First-principles data

When Cs2InTiH6 in Fm-3m is calculated with revPBE, the magnetization M is 0.1 μB per atom.

We ran HSE06 on a sheet of IrRuCl6 (+2% uniaxial strain along a shortest lattice vector) and found that its magnetization M is 0.1 μB per atom.

We ran r2SCAN on Ba2FeNbO6 in I4/mmm and found that its magnetization M is 0.5 μB per atom.

We ran HSE06 on CrAl3O6 in R3 (at 3 GPa) and found that its magnetization M is 0.3 μB per atom.

When Fe2Pt3Ni3 in P4mm (uniaxially strained by -1% along [001]) is calculated with PBE, the magnetization M is 1.1 μB per atom.

We ran PBE on BaLaRu2O6 in Fm-3m and found that its magnetization M is 0.3 μB per atom.

When MgCuO2 in R-3m is calculated with HSE03, the magnetization M is 0.2 μB per atom.

We ran PBEsol on MnP-type FeAs in Pnma (+1.6% biaxial strain in the (001) plane, other dimensions held) and found that its magnetization M is 0.0 μB per atom.

When Mn2TiSnO6 in R3 is calculated with LDA+U, the magnetization M is 0.0 μB per atom.

We ran PBE on CeAg2Ga2 in I4/mmm and found that its magnetization M is 0.2 μB per atom.

We ran vdW-DF-cx on FeNiI4 in C2/m and found that its magnetization M is 1.0 μB per atom.

We ran PBE on W2MoReSe8 in P3m1 and found that its magnetization M is 0.0 μB per atom.

When Sc2Ni2N3Cl3 in P-6m2 is calculated with r2SCAN, the magnetization M is 0.3 μB per atom.

When CoNiO3 in R-3 ((0001) plane strained biaxially by -4.5%, remaining dimensions unchanged) is calculated with LDA, the magnetization M is 0.0 μB per atom.

We ran PBEsol on Co2PdPt in P21/m and found that its magnetization M is 1.1 μB per atom.

When KFeTi3O8 in Cm is calculated with PBE+U, the magnetization M is 0.0 μB per atom.